Q: What does HSE06@PBE give for SnSi2O6 [C2]?
A: The calculated min. direct gap is 5.430 eV.

Task: estimate the PBEsol result for hexagonal YAlO$_3$ ((11$\bar{2}$0) plane strained biaxially by +4.5%, remaining dimensions unchanged).
Answer: calculated min. direct gap 3.242 eV